| Compound | Case | Method | Remark | Result |
|---|---|---|---|---|
| amorphous form of Ga<sub>2</sub>O<sub>3</sub> | O atom (bonded to 3 Ga; 3.65 Å from the defect) at an O vacancy (charge +2; the missing O was bonded to 3 Ga; nearest metals Ga at 1.9 Å, Ga at 2.1 Å, Ga at 2.3 Å, Ga at 3.0 Å and Ga at 3.1 Å) | HSE06 on r2SCAN geometries | such values missed their lab check; a learned potential made the glass; includes a lasting rearrangement of the glass | C_Q (e²qQ/h) of ¹⁷O 5.38 MHz |
| a-InZnO (In:Zn = 5:1) | O atom (bonded to 4 In; 3.03 Å from the defect) (the higher in coupling of 2 such) at an O vacancy holding one H (charge +1; as H on metal; the missing O was bonded to 3 In and 1 Zn; nearest metals In at 2.0 Å, Zn at 2.5 Å, In at 2.6 Å, In at 2.8 Å and In at 3.0 Å) | LAK on r2SCAN geometries | such values missed their lab check; a learned potential made the glass | C_Q (e²qQ/h) of ¹⁷O 2.15 MHz |
| amorphous In-Zn oxide (In:Zn = 1:1) | O atom (bonded to 3 In and 1 Zn; 3.63 Å from the defect) at an O vacancy (charge 0; the missing O was bonded to 4 In; nearest metals In at 1.7 Å, In at 2.2 Å, In at 2.3 Å, In at 2.6 Å and Zn at 3.1 Å) | HSE06 on r2SCAN geometries | such values missed their lab check; a learned potential made the glass; includes a lasting rearrangement of the glass | C_Q (e²qQ/h) of ¹⁷O 2.49 MHz |
| amorphous multicomponent oxide with In, Ga and Zn cations in a mole ratio of 5:1:3 | O atom (bonded to 3 In and 1 Ga; 2.50 Å from the defect) at interstitial H (charge -1; as H on metal; nearest metals In at 1.9 Å, In at 2.1 Å, Ga at 2.2 Å, Zn at 3.0 Å and Zn at 3.1 Å) | DFT (r2SCAN) | such values missed their lab check; a learned potential made the glass; usually not the lowest form at this charge | C_Q (e²qQ/h) of ¹⁷O 2.33 MHz; asymmetry parameter of the nuclear quadrupole interaction 0.46 |
| reduced-density amorphous InGaZnO<sub>4</sub> (ρ = 5.24 g cm⁻³) | O atom (bonded to 1 Ga and 3 Zn; to 1 Ga and 2 Zn without the defect; 3.07 Å from the defect) at an O vacancy holding one H (charge +1; as H on metal; the missing O was bonded to 2 In and 2 Zn; nearest metals Zn at 1.7 Å, In at 2.3 Å, Zn at 2.4 Å, In at 2.8 Å and Zn at 4.3 Å) | HSE06 on r2SCAN geometries | such values missed their lab check; a learned potential made the glass; includes a lasting rearrangement of the glass | C_Q (e²qQ/h) of ¹⁷O -1.75 MHz |
| amorphous In-Ga-Zn oxide (In:Ga:Zn = 2:3:1) | O atom (of a hydroxyl; neighbours Ga at 1.93 Å (which has 4 O), In at 2.17 Å (6 O); H at 0.986 Å; 0.99 Å from the defect) at interstitial H (charge -1; as a hydroxyl; nearest metals Ga at 2.4 Å, In at 2.6 Å, Ga at 2.6 Å, In at 3.0 Å and Zn at 3.1 Å) | HSE06 on r2SCAN geometries | such values missed their lab check; a learned potential made the glass; metals trap two of the electrons, and in HSE06 such forms are almost never as stable as charge +1 | C_Q (e²qQ/h) of ¹⁷O 7.03 MHz; asymmetry parameter of the nuclear quadrupole interaction 0.36 |
| amorphous In-Ga-Zn oxide (In:Ga:Zn = 3:1:1) | O atom (bonded to 1 In and 2 Ga; 3.60 Å from the defect) at interstitial H (charge +1; as a hydroxyl; nearest metals Ga at 2.4 Å, Zn at 2.7 Å, Zn at 2.8 Å, Zn at 2.9 Å and Ga at 3.0 Å) | HSE06 on r2SCAN geometries | such values missed their lab check; a learned potential made the glass | C_Q (e²qQ/h) of ¹⁷O 5.25 MHz |
| amorphous multicomponent oxide with In, Ga and Zn cations in a mole ratio of 2:1:1 | O atom (bonded to 1 In, 1 Ga and 1 Zn; 2.74 Å from the defect) at an O vacancy holding one H (charge +1; as H on metal; the missing O was bonded to 1 In and 2 Ga; nearest metals In at 1.9 Å, Ga at 2.4 Å, Ga at 2.7 Å, Zn at 3.2 Å and Zn at 3.3 Å) | DFT (r2SCAN) | such values missed their lab check; a learned potential made the glass | C_Q (e²qQ/h) of ¹⁷O 5.51 MHz; asymmetry parameter of the nuclear quadrupole interaction 0.36 |
| amorphous multicomponent oxide with In, Ga and Zn cations in a mole ratio of 1:1:2 | O atom (bonded to 1 In, 1 Ga and 2 Zn; 3.62 Å from the defect) at interstitial H (charge +1; as a hydroxyl; nearest metals Zn at 2.3 Å, Zn at 2.5 Å, Ga at 2.5 Å, In at 2.9 Å and Ga at 3.0 Å) | DFT (r2SCAN) | such values missed their lab check; a learned potential made the glass; the sign means little, as η is near 1 | C_Q (e²qQ/h) of ¹⁷O -2.49 MHz; asymmetry parameter of the nuclear quadrupole interaction 0.99 |
| a-InGaO (In:Ga = 2:1) | O atom (bonded to 4 In; 3.70 Å from the defect) at an O vacancy (charge +2; the missing O was bonded to 3 In and 1 Ga; nearest metals Ga at 2.1 Å, In at 2.4 Å, In at 2.6 Å, Ga at 3.2 Å and In at 3.3 Å) | HSE06 on r2SCAN geometries | such values missed their lab check; a learned potential made the glass | C_Q (e²qQ/h) of ¹⁷O 3.11 MHz |
| amorphous In-Ga-Zn oxide (In:Ga:Zn = 1:4:1) | O atom (bonded to 2 Ga and 1 Zn; 2.91 Å from the defect) at an O vacancy holding one H (charge -1; as H on metal; the missing O was bonded to 3 Ga; nearest metals Ga at 1.8 Å, Ga at 2.2 Å, Ga at 2.4 Å, Ga at 2.8 Å and Zn at 3.2 Å) | LAK on r2SCAN geometries | such values missed their lab check; a learned potential made the glass; it may ionize in a larger cell; metals trap two of the electrons, and in HSE06 such forms are almost never as stable as charge +1 | C_Q (e²qQ/h) of ¹⁷O 3.99 MHz |
| amorphous In-Ga-Zn oxide (In:Ga:Zn = 1:2:1) | O atom (bonded to 2 In, 1 Ga and 1 Zn; 2.96 Å from the defect) at interstitial H (charge -1; as a hydroxyl; nearest metals Ga at 2.3 Å, In at 2.4 Å, Ga at 2.6 Å, Zn at 2.6 Å and In at 2.6 Å) | HSE06 on r2SCAN geometries | such values missed their lab check; a learned potential made the glass; metals trap two of the electrons, and in HSE06 such forms are almost never as stable as charge +1; includes a lasting rearrangement of the glass | C_Q (e²qQ/h) of ¹⁷O 2.48 MHz |
| amorphous multicomponent oxide with In, Ga and Zn cations in a mole ratio of 10:1:1 | O atom (bonded to 4 In; 3.39 Å from the defect) (the higher in coupling of 2 such) at an O vacancy (charge 0; the missing O was bonded to 3 In; nearest metals In at 1.7 Å, In at 2.1 Å, In at 2.1 Å, In at 3.1 Å and In at 3.6 Å) | LAK on r2SCAN geometries | such values missed their lab check; a learned potential made the glass; the sign means little, as η is near 1 | C_Q (e²qQ/h) of ¹⁷O 1.69 MHz |
| a-InZnO (In:Zn = 1:5) | O atom (bonded to 4 Zn at 1.89 to 2.39 Å), non-defective cell, melt-quench realization 2 | HSE06 on r2SCAN geometries | such values missed their lab check; a learned potential made the glass | C_Q (e²qQ/h) of ¹⁷O 3.08 MHz |
| amorphous multicomponent oxide with In, Ga and Zn cations in a mole ratio of 3:1:2 | O atom (bonded to 2 In and 2 Zn at 1.94 to 2.42 Å), non-defective cell, melt-quench realization 2 | r2SCAN with semicore states | such values missed their lab check; a learned potential made the glass | C_Q (e²qQ/h) of ¹⁷O -2.66 MHz |
| a-InGaO (In:Ga = 1:1) | O atom (bonded to 4 In; 2.96 Å from the defect) at interstitial H (charge -1; as H on metal; nearest metals In at 1.8 Å, Ga at 2.3 Å, Ga at 2.9 Å, In at 3.0 Å and Ga at 3.2 Å) | HSE06 on r2SCAN geometries | such values missed their lab check; a learned potential made the glass; usually not the lowest form at this charge | C_Q (e²qQ/h) of ¹⁷O -3.75 MHz |
| amorphous multicomponent oxide with In, Ga and Zn cations in a mole ratio of 1:3:2 | O atom (bonded to 1 In, 1 Ga and 1 Zn; 3.02 Å from the defect) at an O vacancy (charge 0; the missing O was bonded to 1 In, 1 Ga and 2 Zn; nearest metals Ga at 1.4 Å, Zn at 1.4 Å, In at 2.5 Å, Zn at 2.7 Å and Zn at 3.4 Å) | HSE06 on r2SCAN geometries | such values missed their lab check; a learned potential made the glass | C_Q (e²qQ/h) of ¹⁷O 5.13 MHz |
| a-GaZnO (Ga:Zn = 1:1) | O atom (bonded to 2 Ga and 1 Zn; 2.96 Å from the defect) (the higher in coupling of 2 such) at an O vacancy holding one H (charge +1; as H on metal; the missing O was bonded to 1 Ga and 3 Zn; nearest metals Zn at 1.7 Å, Zn at 1.8 Å, Zn at 2.6 Å, Ga at 3.2 Å and Ga at 3.2 Å) | HSE06 on r2SCAN geometries | such values missed their lab check; a learned potential made the glass; includes a lasting rearrangement of the glass | C_Q (e²qQ/h) of ¹⁷O 5.49 MHz |
| a-GaZnO (Ga:Zn = 5:1) | O atom (bonded to 2 Ga and 1 Zn; 2.56 Å from the defect) at an O vacancy holding two H (charge 0; as two H on metals; the missing O was bonded to 2 Ga and 2 Zn; nearest metals Zn at 1.8 Å, Ga at 2.0 Å, Ga at 2.1 Å, Zn at 2.3 Å and Ga at 3.3 Å) | HSE06 on r2SCAN geometries | such values missed their lab check; a learned potential made the glass | C_Q (e²qQ/h) of ¹⁷O 3.17 MHz |
| a-GaZnO (Ga:Zn = 2:1) | O atom (bonded to 2 Ga and 1 Zn at 1.86 to 1.98 Å), non-defective cell, melt-quench realization 1 | HSE06 on r2SCAN geometries | such values missed their lab check; a learned potential made the glass | C_Q (e²qQ/h) of ¹⁷O 3.82 MHz |
| amorphous multicomponent oxide with In, Ga and Zn cations in a mole ratio of 1:1:4 | O atom (bonded to 1 Ga and 3 Zn; 2.91 Å from the defect) at an O vacancy holding one H (charge -1; as H on metal; the missing O was bonded to 1 Ga and 2 Zn; nearest metals Ga at 1.9 Å, Zn at 2.0 Å, Zn at 2.5 Å, Zn at 3.5 Å and Zn at 3.6 Å) | HSE06 on r2SCAN geometries | such values missed their lab check; a learned potential made the glass; metals trap two of the electrons, and in HSE06 such forms are almost never as stable as charge +1; includes a lasting rearrangement of the glass | C_Q (e²qQ/h) of ¹⁷O 3.02 MHz |
| a-InGaO (In:Ga = 3:1) | O atom (of a hydroxyl; neighbours Ga at 2.12 Å (which has 5 O), In at 2.23 Å (5 O), In at 2.25 Å (5 O); H at 0.989 Å; 0.99 Å from the defect) at interstitial H (charge +1; as a hydroxyl; nearest metals In at 2.4 Å, Ga at 2.6 Å, In at 2.7 Å, In at 2.9 Å and Ga at 3.2 Å) | HSE06 on r2SCAN geometries | such values missed their lab check; a learned potential made the glass | C_Q (e²qQ/h) of ¹⁷O -4.17 MHz; asymmetry parameter of the nuclear quadrupole interaction 0.44 |
| amorphous In-Ga-Zn oxide (In:Ga:Zn = 1:3:6) | O atom (bonded to 2 Ga and 1 Zn; 3.73 Å from the defect) at an O vacancy (charge +2; the missing O was bonded to 1 Ga and 2 Zn; nearest metals Ga at 1.8 Å, Zn at 2.6 Å, Zn at 3.0 Å, Zn at 3.3 Å and Zn at 3.5 Å) | LAK on r2SCAN geometries | such values missed their lab check; a learned potential made the glass; includes a lasting rearrangement of the glass | C_Q (e²qQ/h) of ¹⁷O 5.46 MHz |
| amorphous Ga-Zn oxide (Ga:Zn = 1:2) | O atom (neighbours Ga at 1.81 Å (which has 4 O), Zn at 1.91 Å (4 O), Zn at 1.93 Å (4 O); 2.6 Å from the defect) at interstitial H (charge -1; as H on metal; nearest metals Zn at 1.6 Å, Zn at 1.8 Å, Zn at 2.8 Å, Zn at 3.2 Å and Ga at 3.3 Å) | DFT (r2SCAN) | such values missed their lab check; a learned potential made the glass; usually not the lowest form at this charge; includes a lasting rearrangement of the glass | C_Q (e²qQ/h) of ¹⁷O 6.29 MHz; asymmetry parameter of the nuclear quadrupole interaction 0.14 |